## OH-terminated MgO(111) (initial bridging hydroxyl density 13.1 nm⁻²) with HCl adsorbed at a coverage of 8.7 nm⁻², removal of one surface atom as H2O(g), cell area 0.92 nm²
rev-vdW-DF2//r2SCAN+rVV10 results
remark: not checked against measurements; a rebuilt layer, which a real surface needn't reach; an upper bound
removal energy (at the easiest site found, with any ligands taken from the surface): 0.97 eV

## tetragonal strontium titanium trioxide, V_Ti defect, μ_tot(q = -1) = 1 μB, μ_tot(q = -2) = 0 μB, q = -2 in a metastable atomic configuration
DFT-r2SCAN results
remark: one charge is never the lowest (negative U); depends on the cell's size; may include a distortion of the host itself; such barriers missed their lab check, and real ones can be far lower
classical capture barrier from the configuration-coordinate curves (electron capture at charge -1): 0.00 eV

## non-crystalline In–Ga–Zn oxide with [In]:[Ga]:[Zn] = 1:3:2, Zn atom (bonded to 4 O; 3.67 Å from the defect) at interstitial H (charge +1; as a hydroxyl; nearest metals Zn at 2.5 Å, Zn at 2.5 Å, In at 2.6 Å, In at 2.7 Å and In at 2.8 Å)
LAK on r2SCAN geometries results
remark: such values missed their lab check; a learned potential made the glass
quadrupole coupling C_Q of ⁶⁷Zn: 23.7 MHz

## V_O near an interface of the Al-doped HfO₂/SiO₂/Si(001) stack, 0.8 Å into the amorphous SiO2 from interface 2, the first interface of SiO2 with HfO2, total charge +1, reaction: among the atoms of Si-H-Si, a step that breaks Si-H, O-Si and Hf-O and forms Si-Si, O-Hf, O-Hf, O-H, O-Hf and O-Al
HISS results
remark: one path at one site in one model; an end point may not be fully relaxed; may include a change elsewhere in the stack; the products have a lower arrangement; the start differs between HSE06 and r2SCAN; not checked against measurements
reaction energy (final less initial state): 1.45 eV

## amorphous Si3N4 with 4.3 F and 4.3 NH per nm², etch step (*N)2(*NH)SiF + HF(g) + NH3(g) → (*N)2SiF2···*NH2 + NH3(g) (HF adding across the Si-N back bond (to *NH), with NH3 as the proton's relay), at the Si that starts bonded to F at 1.59, N at 1.69, N at 1.80 and N at 1.84 Å, 1.16 nm² cell
HSE06-D3(BJ)//r2SCAN+rVV10 results
remark: not checked against measurements; its edge-sharing tetrahedra may be unusually reactive; one patch of a glass that a learned potential made; one site of one small amorphous model; other bonds change too; the surface is metastable, as it has a lower form
reaction energy (from the separated reactants to the separated products): -2.69 eV
reaction energy (from the separated reactants to the adsorbed products, before desorption): -3.40 eV
desorption energy of the gaseous product: 0.71 eV

## non-crystalline Sc₂O₃, one Ar atom, in the limiting constriction of one cell, whose centre lies 2.05 Å from the nearest atom of the undistorted network, shortest contact 2.46 Å for Ar···O
r2SCAN on r2SCAN+rVV10 geometries results
remark: not checked against measurements; a learned potential made the glass; bonds of the glass change; the gas only turns or shifts at the saddle; a lower path may be missing
barrier to permeation (highest point of the easiest path through the glass, relative to the free gas): 4.89 eV
barrier to diffusion (highest point of the easiest path through the glass, relative to the lowest site): 2.47 eV

## pristine TiN(100), ordered monolayer of the phosphonic acid C12H24F3O3P (R-PO(OH)2 → RPO3H* + ½ H2, R = 12,12,12-trifluorododecyl), 3.2 molecules per square nanometre, with 2 in the computational cell
rev-vdW-DF2 results
remark: this kind of calculation missed its lab check; such tilts were far too large
mean tilt of the tails from the surface normal: 55.5 degrees

## h-boron nitride (No. 194), Al_B defect, spin magnetic moments of 0 and 1 μB in charge states 0 and -1, respectively
DD-r2SCAN results
remark: one charge is never the lowest (negative U); one vibration describes it poorly; from an extrapolated curve; such values missed their lab check
Huang Rhys factor (charge -1, from the geometry of charge 0): 49

## CH₃CHCH* → CH₂CHCH* + H* on the Al-terminated NiAl(100) surface
harmonic transition-state theory on optB88-vdW//rev-vdW-DF2 results
remark: the same calculation in rev-vdW-DF2 missed its lab check on barriers
log10 of the forward rate constant in s⁻¹ (200 °C): 3.5
log10 of the forward rate constant in s⁻¹ (300 °C): 5.1
log10 of the forward rate constant in s⁻¹ (400 °C): 6.3
log10 of the backward rate constant in s⁻¹ (300 °C, per site at unit coverages): 0.0

## otherwise H-covered Ge(110), reaction SiCl3* + H* → SiCl2* + HCl(g) (elimination from an adsorbed fragment; the group's Cl leaves with the other site's H) at two bonded surface atoms (Ge-SiCl3 and Ge-H), 1.36 nm² cell
transition-state theory on r2SCAN+rVV10 results
remark: not checked against measurements; a state with two lone dangling bonds may have a lower, spin-polarized form
log10 of the rate constant of crossing the barrier in s⁻¹ (300 °C): -8.0
log10 of the rate constant of crossing the barrier in s⁻¹ (400 °C): -4.8
log10 of the rate constant of crossing the barrier in s⁻¹ (500 °C): -2.5

## the gas-phase dissociative ionization e⁻ + SiCl3(hmds) → SiCl2(hmds)⁺ (rearranged) + Cl + 2 e⁻, hmds: bis(trimethylsilyl)amido
B2GP-PLYP-D3(BJ)//ωB97X-D3(BJ) results
remark: not checked against measurements
thermochemical threshold energy at 0 K: 10.17 eV

## COOH adsorbate on the Ir(211) slab with a pre-existing adlayer of 1.6 Cp rings/nm², A = 1.82 nm²
rev-vdW-DF2 results
shortest bond from adsorbate O to surface Ir: 2.13 Å
shortest bond from adsorbate C to surface Ir: 1.98 Å
longest O-C bond length within the adsorbate: 1.34 Å
O-H bond length within the adsorbate: 0.98 Å